Simulation summary

formula & symmetry & method & net magnetic moment [μB/atom] \\
\hline
K$_{2}$HgReCl$_{8}$ & P2/m, No. 10 & r2SCAN+rVV10 & 0.00 \\